Simulation summary

According to r²SCAN+rVV10, tetragonal Ba$_{9}$Hg$_{2}$Te$_{9}$ (P4/mmm) has a volumetric mass density of 5.59 g/cm³ and a cohesive energy of 4.05 eV per atom.
According to r²SCAN, orthorhombic N$_{4}$Re$_{2}$Zn (Pnnm) has a volumetric mass density of 10.77 g/cm³, a decomposition energy (negative if stable) of -68 meV per atom and a cohesive energy of 5.27 eV per atom.
According to r²SCAN, orthorhombic Ge$_{2}$LiN$_{3}$ (Cmc2$_{1}$) has a volumetric mass density of 4.86 g/cm³, a decomposition energy (negative if stable) of -120 meV per atom and a cohesive energy of 4.40 eV per atom.
According to r²SCAN+rVV10, monoclinic CuF$_{7}$Hf (P2$_{1}$) has a volumetric mass density of 5.93 g/cm³, a decomposition energy (negative if stable) of 50 meV per atom and a cohesive energy of 4.89 eV per atom.
At the r²SCAN level, cubic AlBa$_{2}$NaO$_{4}$ (P2$_{1}$3) shows a volumetric mass density of 4.68 g/cm³ and a cohesive energy of 5.27 eV per atom.
According to r²SCAN+rVV10, Bi3Ga5O12 (Ia-3d) has a volumetric mass density of 7.95 g/cm³, a decomposition energy (negative if stable) of 15 meV per atom and a cohesive energy of 4.70 eV per atom.
At the r²SCAN level, triclinic CsO$_{32}$RbSb$_{2}$Te$_{6}$Zn$_{8}$ (P-1) shows a volumetric mass density of 5.71 g/cm³, a decomposition energy (negative if stable) of 54 meV per atom and a cohesive energy of 3.84 eV per atom.
According to r²SCAN+rVV10, monoclinic CsScTe$_{4}$ (C2/c) has a volumetric mass density of 5.08 g/cm³, a decomposition energy (negative if stable) of 130 meV per atom and a cohesive energy of 3.39 eV per atom.
At the r²SCAN+rVV10 level, rhombohedral CsInLa$_{4}$Te$_{4}$ (R-3m) shows a volumetric mass density of 5.82 g/cm³, a decomposition energy (negative if stable) of 53 meV per atom, a cohesive energy of 4.56 eV per atom and an electronic DOS g(E$_{F}$) of 0.39 per eV per atom.
According to r²SCAN, trigonal Au$_{2}$N$_{6}$Ti$_{7}$ (P-3m1) has a volumetric mass density of 8.14 g/cm³, a cohesive energy of 6.19 eV per atom and an electronic DOS g(E$_{F}$) of 0.53 per eV per atom.
According to r²SCAN+rVV10, Hf2Zr4SiBr12 (P-1) has a volumetric mass density of 5.54 g/cm³, a decomposition energy (negative if stable) of 102 meV per atom and a cohesive energy of 4.55 eV per atom.
According to r²SCAN+U, monoclinic BiO$_{3}$V (P2$_{1}$/c) has a volumetric mass density of 8.51 g/cm³ and a decomposition energy (negative if stable) of 57 meV per atom.